{"compound": "Ga2AsSb", "space_group": "P3m1", "system": "(11-20) surface, 8.5 Å film", "method": "MACE-MPA-0 (machine-learned potential)", "surface formation energy [J/m²]": 0.4}
{"compound": "Na2S", "space_group": "Fm-3m", "system": "(110) surface, 15.8 Å film", "method": "DFT (LDA)", "surface formation energy [J/m²]": 0.5}
{"compound": "AgNiAl", "space_group": "I4mm", "system": "(110) surface, 4.2 Å film", "method": "SevenNet-0 (machine-learned potential)", "surface formation energy [J/m²]": 1.4}
{"compound": "polar orthorhombic zirconium(IV) oxide", "system": "(100) face, 10.4 Å thick film", "method": "DFT-PBE", "remark": "doubtful: it includes the strain energy of another functional's geometry", "surface formation energy [J/m²]": 1.1, "expt.": "ZrO2 (monoclinic, P21/c): mean surface energy 3.4 J/m² (surface enthalpy, anhydrous surface, averaged over facets, calorimetry on nanoparticles)"}
{"compound": "GaFeMnAs", "space_group": "No. 4", "system": "(001) face, 9.4 Å thick film", "method": "DFT-PBEsol", "remark": "doubtful", "surface formation energy [J/m²]": 1.6}
{"compound": "Cu₃Sc", "space_group": "No. 139", "system": "(100) face, 7.9 Å thick film", "method": "PET-OMat-S (machine-learned potential)", "surface formation energy [J/m²]": 1.4}
{"compound": "TiTa", "space_group": "Cmmm", "system": "(010) surface, 6.9 Å film", "method": "EAM (force field)", "surface formation energy [J/m²]": 1.7}
{"compound": "Bi₂Ca₂Sr₂O", "space_group": "No. 44", "system": "(100) face, 12.0 Å thick film", "method": "PET-OMat-S (machine-learned potential)", "surface formation energy [J/m²]": 0.6}
{"compound": "CoRuSi₂", "space_group": "No. 4", "system": "(100) face, 9.1 Å thick film", "method": "DFT-PBE", "remark": "doubtful: it includes the strain energy of another functional's geometry", "surface formation energy [J/m²]": 2.3}
{"compound": "CoFeMn", "space_group": "No. 42", "system": "(100) face, 5.5 Å thick film", "method": "DFT-PBE", "remark": "doubtful: it includes the strain energy of another functional's geometry", "surface formation energy [J/m²]": 2.4}
{"compound": "Pd₂CoTi₃Ge₃", "space_group": "No. 38", "system": "(110) face, 3.5 Å thick film", "method": "DFT-PBE", "surface formation energy [J/m²]": 1.7}
{"compound": "ReMo₄", "space_group": "No. 12", "system": "(100) face, 6.4 Å thick film", "method": "DFT-PBE", "remark": "doubtful: it includes the strain energy of another functional's geometry", "surface formation energy [J/m²]": 3.1}
{"compound": "ZnMgO₂", "space_group": "No. 8", "system": "(010) face, 8.2 Å thick film", "method": "MACE-MPA-0 (machine-learned potential)", "surface formation energy [J/m²]": 1.1}
{"compound": "TiZrN₂", "space_group": "No. 187", "system": "(112̄0) face, 9.1 Å thick film", "method": "vdW-DF-cx", "remark": "doubtful: it includes the strain energy of another functional's geometry", "surface formation energy [J/m²]": 3.1}
{"compound": "Ru₂ThB₂", "space_group": "No. 70", "system": "(001) face, 5.0 Å thick film", "method": "r2SCAN+SOC", "remark": "doubtful: it includes the strain energy of another functional's geometry", "surface formation energy [J/m²]": 2.2}
{"compound": "In2GaAs3", "space_group": "Imm2", "system": "(100) surface, 4.2 Å film", "method": "DFT-PBEsol", "surface formation energy [J/m²]": 0.5}